| Compound | Symmetry | Theory | Remark | ΔEf [eV per atom] |
|---|---|---|---|---|
| MgGeN2 | R-3m | WC | doubtful: it includes the strain energy of another functional's geometry | -0.48 |
| HfNbCSn | P63mc | HSE06 hybrid DFT | doubtful: it includes the strain energy of another functional's geometry | -0.69 |